Simulation summary

reaction Ru(EtCp)(dmpd)* + H* → Ru(dmpd)* + EtCpH* on Ru(0001) precovered with 10.1 H per nm², 1.59 nm² cell, EtCpH: 1-ethylcyclopentadiene, dmpd: 2,4-dimethylpentadienyl by r2SCAN+rVV10//rev-vdW-DF2 (remark: the same calculation in rev-vdW-DF2 missed its lab check on clean surfaces' barriers; the search may have missed a lower arrangement of the layer; only an estimate, as no saddle converged) => E_a relative to separately adsorbed reactants 1.73 eV
the reaction MoOF4* + B* → MoOF3* + BF* on Mo(110) by RPBE//rev-vdW-DF2 => E_a relative to separately adsorbed reactants 0.78 eV